Computed values

Compound	Symmetry	System	Theory	Remark	Result
gas-phase reaction Ga(OiPr) → GaH + Me2CO	-	-	PBE0-D3(BJ)	not checked against measurements	reaction enthalpy at 298 K 182.3 kJ/mol; reaction entropy at 298 K and 1 bar 143 J/(mol K)
ZnSe	F-43m	intrinsic stacking fault on (111), with 2×10²⁰ free holes per cm³	LDA on r2SCAN geometries	not checked against measurements	fault energy 23.0 mJ/m²
Ru(0001), with a quarter layer of O in hcp hollows (2×2)	-	surface Ru atom (bonded to 9 Ru, and to Cl of the adsorbate; 1.2 Å below the adsorbate-free surface's top heavy atom) beside intact adsorbed SiCl2, coverage 0.99 per nm²	r2SCAN on r2SCAN+rVV10 geometries	a bond of the surface opens	Bader charge of Ru (ground state) 0.11 e; Bader charge of Ru (with the core hole, counting its charge) -0.18 e
adlayer of NH3 on Si-terminated TiSi2(111) in the C54 phase	-	supercell area of 1.36 nm²	RPBE//rev-vdW-DF2	not checked against measurements	mean adsorption energy per adsorbate (negative if bound) (0.7 per nm²) -0.24 eV; mean adsorption energy per adsorbate (negative if bound) (2.9 per nm²) -0.08 eV; mean adsorption energy per adsorbate (negative if bound) (4.4 per nm²) 0.06 eV
hafnon (HfSiO4)	-	Al_i defect, μi = μi(pure element) for every species	HSE06	a lower state may be missing; not checked against measurements	formation energy with Fermi level in mid gap 1.25 eV; most stable charge with Fermi level in mid gap 3 e; formation energy with Fermi level at valence band top (charge +3) -9.58 eV; formation energy with Fermi level at valence band top (charge +1) 0.07 eV
TaSi2-on-TaSi2(10-12) thermal ALD (Si-terminated starting surface, TaBr5 pulse then SiH2I2 pulse)	-	doses: 10 Pa for 2 s then 100 Pa for 10 s, with 5 s purges	a mean-field microkinetic model on optB88-vdW//rev-vdW-DF2 (worse than guessing on published processes)	this model missed its lab check; some by-products' volatility is assumed; etching; that may be false, as this functional puts deposition too far uphill; the amount may depend on the film's assumed reach	net Si growth per cycle (400 °C) -7.1 atoms/nm²; net Ta growth per cycle (400 °C) -3.5 atoms/nm²
rutile cell of 8 TiO2 formula units with substitution of 2 Sb for Ti and 2 N for O	-	lowest-energy configuration found, zero stress, space group Imm2	HSE06 on r2SCAN+rVV10 geometries	not checked against measurements	calculated band gap 2.63 eV
amorphous indium-gallium oxide (3:1 In:Ga)	-	O atom (bonded to 3 In and 1 Ga; 3.76 Å from the defect) at an O vacancy (charge +2; the missing O was bonded to 3 In; nearest metals In at 2.2 Å, In at 2.3 Å, In at 2.3 Å, In at 3.6 Å and In at 3.6 Å)	LAK on r2SCAN geometries	such values missed their lab check; a learned potential made the glass	quadrupole coupling C_Q of ¹⁷O 2.17 MHz
bare (-111) surface of monoclinic HfO2	-	etch step *Hf + *OH + HCl(g) → *Hf-Cl + H2O(g) (HCl turning OH into H2O; once the site has reacted with 1 HCl), 1.31 nm² supercell	r2SCAN+rVV10	other bonds change too	length of the new Hf-Cl bond in the product 2.55 Å
clean Mo(110) surface	-	C atom (bonded to 3 H and N; one of 9 alike) of intact adsorbed Ta(NMe2)5, adsorption density 0.89 nm⁻²	PBEsol ΔSCF on r2SCAN+rVV10 geometries	not checked against measurements; partly dissociated, with a bond stretched by over 18%; at best metastable, as a reacted form is lower	core-level C 1s binding-energy shift (relative to C bonded to 3 H and N in gaseous Ta(NMe2)5, after adding the adsorbate-free surface's work function) -0.43 eV
the aqueous oxidation of the Si-Ge bond of SiH2(OH)-GeH3 (a cluster model of SiGe) by peracetic acid	-	3 further explicit waters, etchant at 1 mol/L, multistep oxidation	PBE0-D3(BJ)/SMD//B3LYP-D4	this method missed its lab check	Gibbs energy of the reactant complex relative to the separated reactants (25 °C) 13.5 kJ/mol; Gibbs energy of the first transition state relative to the separated reactants (Si-O forms and 2 H transfers, 25 °C) 65.6 kJ/mol; Gibbs energy of the first intermediate relative to the separated reactants (adduct, 25 °C) 64.0 kJ/mol; Gibbs energy of the second intermediate relative to the separated reactants (adduct, 25 °C) 34.2 kJ/mol; Gibbs energy of the third transition state relative to the separated reactants (Si-O forms, Ge-O forms, Si-Ge breaks and O-O breaks, 25 °C) 69.8 kJ/mol; Gibbs energy of the product complex relative to the separated reactants (25 °C) -430.9 kJ/mol
zinc-blende AlAs	F-43m	Bi on As's site, with the pure elements as reservoirs	rev-vdW-DF2 with HSE06 band edges	not checked against measurements	formation energy with Fermi level in mid gap 1.77 eV; most stable charge with Fermi level in mid gap 0.00 e
CuAu-I ordered InGaAs2	P-4m2	interstitial As, In and Ga in alternate (001) planes (the real alloy is mostly random), charge +1	r2SCAN	such values missed their lab check, which had only other elements; one k-point can split like atoms by about 0.3 eV	initial-state Ga 2p binding-energy shift from the perfect crystal (one atom 4.4 Å from the defect's centre) 0.03 eV; initial-state In 3d binding-energy shift from the perfect crystal (one atom 4.5 Å from the defect's centre, the lower in value of 2 sorts there) 0.23 eV; initial-state In 3d binding-energy shift from the perfect crystal (one atom 4.5 Å from the defect's centre, the higher in value of 2 sorts there) 0.37 eV; initial-state Ga 2p binding-energy shift from the perfect crystal (one atom 4.5 Å from the defect's centre) 0.16 eV
W2N	I41/amd, tetragonal	-	r2SCAN	-	bulk modulus 364 GPa
gaseous FeCl2	-	name: iron dichloride	binary-encounter-Bethe (BEB) theory on Hartree-Fock orbitals with an ωB97M-V threshold	not checked against measurements; Hartree-Fock's electronic state may differ from DFT's	peak total electron-impact ionization cross section 9.41 Å²; electron energy at the peak of the ionization cross section 72 eV
low-density a-InGaZnO4 model with ρ = 4.75 g·cm⁻³	-	O atom (neighbours Ga at 1.92 Å (which has 5 O), In at 2.08 Å (4 O), In at 2.10 Å (4 O); 2.61 Å from the defect) at interstitial H (charge -1; as H on metal; nearest metals Zn at 1.6 Å, In at 2.1 Å, Zn at 2.1 Å, Ga at 3.0 Å and In at 3.2 Å)	r2SCAN	not checked against measurements; a learned potential made the glass; usually not the lowest form at this charge; without the cell's charged background, about 0.2 eV higher per unit of positive charge; with the core hole its sign may differ	initial-state O 1s binding-energy shift (relative to its element's mean in the defect-free film) -0.23 eV; initial-state O 1s binding-energy shift (relative to the same atom without the defect) -0.80 eV
CoSi2	Fm-3m	(111) surface, fluorite-type structure, 15.3 Å slab, relaxed in the 1×1 cell, cut between atomic planes 1.53 Å apart, with Si outermost on both sides, for the Co atom 0.65 Å below the outermost atom	r2SCAN	-	outward displacement from the bulk site 0.00 Å; lateral displacement from the bulk site 0.00 Å; Bader charge -1.09 e; shortest Co-Si distance 2.263 Å
fluorine substituting for oxygen in amorphous indium gallium zinc oxide (In:Ga:Zn = 3:1:2)	-	on O site, pre-defect bond distances to Ga/In/In = 1.80/2.07/2.24 Å	HSE06	a learned potential made the glass; not checked against measurements; one site in one model	reaction energy of filling the O vacancy (negative if favourable) (from ½F2, charge 0 when empty and +1 when filled, Fermi level at the conduction band minimum) -4.40 eV; reaction energy of filling the O vacancy (negative if favourable) (from ½F2, charge +2 when empty and +1 when filled, Fermi level at the conduction band minimum) -4.06 eV
monoclinic HfO2(010) between TiN(001) electrodes with 3.7 more O per nm²	-	O atom (bonded to 1 H at 0.97 Å, 1 Ti at 2.05 Å and 1 Hf at 2.06 Å; bonded to the added H; 2.0 Å into the monoclinic HfO2(010) from the electrode's outer plane) at interstitial H (2.2 Å into the monoclinic HfO2(010) from the electrode's outer plane) in a stack	PBEsol ΔSCF on r2SCAN geometries	atoms' shifts narrowly missed their lab check; one small model of the interface; the shift's zero is unsure by a few tenths of an eV	core-level O 1s binding-energy shift (relative to the mean line 3 to 5.5 Å from the metal in the monoclinic HfO2(010) without the defect) 0.90 eV; initial-state part of the O 1s shift (relative to the mean line 3 to 5.5 Å from the metal in the monoclinic HfO2(010) without the defect) 0.59 eV; final-state (screening) part of the O 1s shift (relative to the mean line 3 to 5.5 Å from the metal in the monoclinic HfO2(010) without the defect) 0.31 eV
gas-phase ion-pair formation e⁻ + 2-C5F8 → CF3CCCF2⁻ + CF3⁺ + e⁻	-	parent molecule: octafluoro-2-pentyne	PBE0-D3(BJ)//ωB97X-D3(BJ)	not checked against measurements	thermochemical threshold energy at 0 K 10.26 eV
the gas-phase ion-pair formation e⁻ + InF3(C2H4) → InF3⁻ + C2H4⁺ + e⁻	-	-	B2GP-PLYP-D3(BJ)//ωB97X-D3(BJ)	not checked against measurements	thermochemical threshold energy at 0 K 8.57 eV
a-SiC:H with 42 at.% H (modeled as Si40C44H60)	-	reaction Si-CH3 + H2O → Si-OH + CH4 of one molecule with one Si-CH3 bond, lowest identified by screening such bonds	r2SCAN+rVV10	barely checked against measurements; the glass is a bond-switching model; probably about 0.2 eV too low, to judge by coupled cluster on molecules	transition-state energy (relative to the free gas and the empty glass) 1.56 eV
reaction Ni(CH2CHCH2)(Cp)* → Ni(CH2CHCH)(Cp)* + H* on Al/Ni-terminated NiAl(110)	-	-	RPBE//rev-vdW-DF2	-	energy of the transition state relative to the gas-phase reactant 1.57 eV
CaSi	Cmcm, orthorhombic	off-center substitutional Si at the Ca site	r2SCAN	-	relaxation volume (192-site supercell) -2.0 Å³; distance from the defect atom to the nearest Si atom 2.50 Å; displacement of the Si defect atom from the center of its site 0.99 Å; Bader charge of the Si defect atom -0.47 e
gaseous Mo(CO)2(PF3)	-	name: dicarbonyl(trifluorophosphine)molybdenum	binary-encounter-Bethe (BEB) theory on Hartree-Fock orbitals with an ωB97M-V threshold	not checked against measurements; Hartree-Fock's electronic state may differ from DFT's	total electron-impact ionization cross section at 10 eV 0.535 Å²; total electron-impact ionization cross section at 12 eV 1.41 Å²; total electron-impact ionization cross section at 15 eV 2.57 Å²; total electron-impact ionization cross section at 20 eV 4.84 Å²; total electron-impact ionization cross section at 30 eV 9.49 Å²; total electron-impact ionization cross section at 50 eV 13.9 Å²
the gas-phase reaction B(GeH3)Cl2 → BCl2 + GeH3	-	-	PBE0-D3(BJ)	-	B-Ge distance to the leaving ligand in the reactant 2.059 Å; total Wiberg-Mayer bond order to the leaving ligand 0.97; relaxed force constant of the bond that breaks 203 N/m; Bader charge on the leaving ligand in the reactant 0.19 e; electronic dissociation energy to unrelaxed fragments 342 kJ/mol
amorphous gallium-zinc oxide (5:1 Ga:Zn)	-	Ga atom (with a share of the trapped electrons; neighbours O at 1.81, 1.84, 1.85 and 1.85 Å; nearest metal Ga at 2.80 Å; 2.34 Å from the defect) at an O vacancy (charge 0; the missing O was bonded to 2 Ga and 2 Zn; nearest metals Zn at 1.6 Å, Ga at 1.6 Å, Zn at 2.2 Å, Ga at 2.3 Å and Ga at 3.2 Å)	r2SCAN ΔSCF	not checked against measurements; a learned potential made the glass	core-level Ga 2p binding-energy shift (relative to its element's mean in the defect-free film) 0.30 eV
oxidation of the Ge–Si bond in the SiGe cluster model Ge(SiH3)(OH)2-SiH3 by H2SO5 in aqueous solution	-	3 extra waters included explicitly, relative to the preassociated etchant at 1 M, multistep oxidation path	r2SCAN-D4/SMD//B3LYP-D4	this method missed its lab check; the change with temperature is unreliable; a lower path may exist; ωB97M-V's barriers for Ge and SiGe are far above those from measured etch rates	log10 of the Eyring rate per bond in s⁻¹ (80 °C, 1 mol/L of preassociated etchant) 3.7; log10 of the Eyring rate per bond in s⁻¹ (130 °C, 1 mol/L of preassociated etchant) 3.7
β-Si3N4(0001) surface with 6.0 NH2 and 6.0 NH groups per nm²	-	Ta atom (in C6H20N4Ta; bonded to 4 N, and to N of the surface) of the adsorbed product of the step N-Ta(NMe2)4* + NH3 → N-Ta(NH2)(NMe2)3* + HNMe2 (earlier: Ta(NMe2)5 binds at N-H and loses NMe2 as HNMe2), adsorption density 0.67 nm⁻²	r2SCAN ΔSCF on r2SCAN+rVV10 geometries	its lab check passed, but had no case like this; its calibration, in a metal, may not carry over; the product may have lower forms; less sure for a transition metal in a compound	core-level Ta 4f7/2 binding energy (from the vacuum level of the adsorbate-free surface, calibrated to one measured line) 28.71 eV
Sn-substituted perovskite SrTiO3 (2 Sn on Ti sites per 8 formula units)	-	one quasi-random cell, stress-free, space group Cmc21	DD-PBE0 on r2SCAN+rVV10 geometries	not checked against measurements; its symmetry isn't settled	calculated band gap 3.79 eV
single gas-phase pair of neutral Li and Sr atoms	-	head-on approach along the lowest potential curve found, at the stated c.m. energy	scalar-relativistic PBE0	not checked against measurements	distance of closest approach (at 1000 eV) 0.3024 Å; distance of closest approach (at 3000 eV) 0.1744 Å
decomposition of Al(CH3CH(CH2)CH3)2Br* to Al(CH3CH(CH2)CH3)Br* and CH3CH(CH2)CH3* on the Al/Sc-terminated (111) surface of Al3Sc	-	-	RPBE//rev-vdW-DF2	this method puts whole depositions too far uphill	reaction energy (each species adsorbed separately) -0.05 eV